DFT results

## trigonal Al3 Pt2 in #164, C at a vacancy of Pt near Pt on Al's site, replacing a single Al atom at Wyckoff position 2d
DFT (PBEsol) results
remark: not checked against measurements
formation energy relative to that of off-center C on Al's site, at the 2d Al site: -0.54 eV